Calculated properties

Calculations on the W_i defect in hafnium zirconate (P-1, no. 2) (atomically ordered alloy) with DD-RSH-CAM yield a minimum W–O interatomic distance in charge state -2 of 2.09 Å.